Calculated properties

According to r2SCAN+rVV10, (B, Lu)-codoped w-AlN with B on 16.7% and Lu on 16.7% of cation sites (zero stress, one Al<sub>32</sub>B<sub>8</sub>Lu<sub>8</sub>N<sub>48</sub> special quasirandom structure (SQS)) has an average Born effective charge of Al perpendicular to the c axis of 2.62 e, a Z*<sub>33</sub>(Al), mean, with axis 3 along c of 2.76 e, an average Born effective charge of B perpendicular to the c axis of 2.33 e, a Z*<sub>33</sub>(B), mean, with axis 3 along c of 2.46 e, an average Born effective charge of Lu perpendicular to the c axis of 3.02 e and a Z*<sub>33</sub>(Lu), mean, with axis 3 along c of 3.21 e.
According to r2SCAN+rVV10, tetragonal P42/nmc Hf<sub>0.5</sub>Zr<sub>0.5</sub>O<sub>2</sub> with Al substituting 12.5% of the cation sites and charge-compensating vacancies on 3.12% of the O sites (-2% biaxial strain relative to the polar phase's (111) plane, lowest-energy orientation for this phase, one Hf<sub>14</sub>Zr<sub>14</sub>Al<sub>4</sub>O<sub>62</sub> SQS cell) (remark: the tetragonal cell is distorted, and is tetragonal only on average) has a mean Z* of Al of 3.16 e, a mean Z* of Hf of 5.17 e, a mean Z* of Zr of 5.23 e and a mean Z* of O of -2.55 e.
According to r2SCAN+rVV10, P21/c monoclinic HfO<sub>2</sub> with cation-site Al (6.25%) and anion-site F (3.12%) (zero stress, one Hf<sub>30</sub>Al<sub>2</sub>O<sub>62</sub>F<sub>2</sub> special quasirandom structure (SQS)) has a mean Z* of Al of 3.40 e, a mean Z* of Hf of 5.09 e, a mean Z* of O of -2.53 e and a mean Z* of F of -1.49 e.
At the r2SCAN+rVV10 level, monoclinic P21/c HfO<sub>2</sub> with 12.5% cation-site Al doping and 3.12% of O sites vacant for charge compensation (-2% biaxial strain relative to the polar phase's (111) plane, lowest-energy orientation for this phase, one Hf<sub>28</sub>Al<sub>4</sub>O<sub>62</sub> SQS cell) shows a mean Z* of Al of 3.28 e, a mean Z* of Hf of 5.07 e and a mean Z* of O of -2.50 e.
According to r2SCAN+rVV10, (Ca, Si)-codoped w-Al<sub>0.75</sub>Sc<sub>0.25</sub>N with Ca on 2.08% and Si on 2.08% of cation sites (zero stress, one Al<sub>34</sub>Sc<sub>12</sub>SiCaN<sub>48</sub> special quasirandom structure (SQS)) has an average Born effective charge of Al perpendicular to the c axis of 2.61 e, a Z*<sub>33</sub>(Al), mean, with axis 3 along c of 2.73 e, an average Born effective charge of Sc perpendicular to the c axis of 2.97 e, a Z*<sub>33</sub>(Sc), mean, with axis 3 along c of 3.25 e, an average Born effective charge of Ca perpendicular to the c axis of 2.21 e and a Z*<sub>33</sub>(Ca), mean, with axis 3 along c of 2.15 e.
At the r2SCAN+rVV10 level, wurtzite-type AlN with gadolinium substituted on 33.3% of the cation sites ((0001) thin film under +1% biaxial strain, one quasirandom Al<sub>32</sub>Gd<sub>16</sub>N<sub>48</sub> supercell) shows an average Born effective charge of Al perpendicular to the c axis of 2.65 e, a Z*<sub>33</sub>(Al), mean, with axis 3 along c of 2.75 e, an average Born effective charge of Gd perpendicular to the c axis of 3.19 e, a Z*<sub>33</sub>(Gd), mean, with axis 3 along c of 3.40 e, an average Born effective charge of N perpendicular to the c axis of -2.83 e and a Z*<sub>33</sub>(N), mean, with axis 3 along c of -2.96 e.
At the r2SCAN+rVV10 level, wurtzite AlN with Zn on 8.33% of the cation sites and Zr on 8.33% of the cation sites ((0001) film at -3% biaxial strain, one quasi-random Al40Zn4Zr4N48 cell) shows an average Born effective charge of Al perpendicular to the c axis of 2.57 e, a Z*<sub>33</sub>(Al), mean, with axis 3 along c of 2.71 e, an average Born effective charge of Zn perpendicular to the c axis of 1.71 e, a Z*<sub>33</sub>(Zn), mean, with axis 3 along c of 1.97 e, an average Born effective charge of Zr perpendicular to the c axis of 3.90 e and a Z*<sub>33</sub>(Zr), mean, with axis 3 along c of 4.34 e.
At the r2SCAN+rVV10 level, wurtzite AlN with B on 8.33% of the cation sites ((0001) film at +3% biaxial strain, one quasi-random Al44B4N48 cell) shows an average Born effective charge of Al perpendicular to the c axis of 2.54 e, a Z*<sub>33</sub>(Al), mean, with axis 3 along c of 2.75 e, an average Born effective charge of B perpendicular to the c axis of 2.43 e, a Z*<sub>33</sub>(B), mean, with axis 3 along c of 2.30 e, an average Born effective charge of N perpendicular to the c axis of -2.53 e and a Z*<sub>33</sub>(N), mean, with axis 3 along c of -2.72 e.
At the r2SCAN+rVV10 level, (Mg, Si)-codoped w-AlN with Mg on 4.17% and Si on 4.17% of cation sites (zero stress, one Al<sub>44</sub>Mg<sub>2</sub>Si<sub>2</sub>N<sub>48</sub> special quasirandom structure (SQS)) shows an average Born effective charge of Al perpendicular to the c axis of 2.53 e, a Z*<sub>33</sub>(Al), mean, with axis 3 along c of 2.69 e, an average Born effective charge of Mg perpendicular to the c axis of 1.81 e, a Z*<sub>33</sub>(Mg), mean, with axis 3 along c of 1.95 e, an average Born effective charge of Si perpendicular to the c axis of 3.05 e and a Z*<sub>33</sub>(Si), mean, with axis 3 along c of 3.19 e.
According to r2SCAN+rVV10, monoclinic P21/c Hf<sub>0.5</sub>Zr<sub>0.5</sub>O<sub>2</sub> with 6.25% cation-site Al doping and 1.56% of O sites vacant for charge compensation (zero stress, one Hf<sub>15</sub>Zr<sub>15</sub>Al<sub>2</sub>O<sub>63</sub> special quasirandom structure (SQS)) has a mean Z* of Al of 3.33 e, a mean Z* of Hf of 5.11 e, a mean Z* of Zr of 5.21 e and a mean Z* of O of -2.56 e.